Compound, Space group, Case, Functional, Remark, Formation energy E_f [eV]
WSc2Ba3O9, "P-3m1, No. 164", "neutral O-site vacancy (next to 1 W), vs. pure elements, 30 atoms/cell", DFT-PBEsol, doubtful, 6.06